Calculated properties

## Cd4HgS2Se3 (R3m), (11-20) surface, 6.4 Å film
TASK results
ionization potential: 5.82 eV

## V2MgO5 (Cmcm), W_V defect, 1-in-12 replacement
r2SCAN results
lattice constant a: 3.680 Å
lattice constant b: 10.03 Å
lattice constant c: 11.05 Å
mean distance from the doped site to its nearest neighbour: 1.718 Å
change in volume per atom: 1.134 %

## Cs4N6BrCl (Cmmm)
PBEsol results
electron effective mass: 0.71 m_e

## BiAg2BaAs(100) surface (P4/nmm), film 7.0 angstroms in thickness
PBEsol results
mean distance to the nearest neighbour: 2.798 Å
distance between the film's outermost nuclei: 5.069 Å
shortest distance between two atoms: 2.588 Å